Computed values

Calculations on wurtzite Al0.67Sc0.33N with Lu on 8.33% of the cation sites (stress-free, one quasi-random Al28Sc16Lu4N48 cell) with HSE06 (remark: not checked against measurements) yield a unit-cell parameter a of 3.321 Å and a lattice parameter c of 5.011 Å.
With r²SCAN+rVV10, we obtain for Zn/Si co-doped zinc-blende GaN (8.33% Zn and 8.33% Si, as fractions of cation sites) (zero pressure, one Ga<sub>40</sub>Zn<sub>4</sub>Si<sub>4</sub>N<sub>48</sub> SQS) (remark: not checked against measurements) a unit-cell parameter a of 4.468 Å.
With r2SCAN, we obtain for wurtzite AlN with Ca on 8.33% of the cation sites and Si on 8.33% of the cation sites (stress-free, one quasi-random Al40Ca4Si4N48 cell) (remark: not checked against measurements) a unit-cell parameter a of 3.145 Å and a lattice parameter c of 5.042 Å.
Calculations on polar Pca2₁ HfO<sub>2</sub> containing Y on 6.25% of cation sites together with compensating O-site vacancies on 1.56% of O sites ((001) thin film under -2% biaxial strain, one quasirandom Hf<sub>30</sub>Y<sub>2</sub>O<sub>63</sub> supercell) with LDA (remark: not checked against measurements) yield a unit-cell parameter a of 5.090 Å, a b-axis lattice constant of 4.893 Å and a lattice parameter c of 5.100 Å.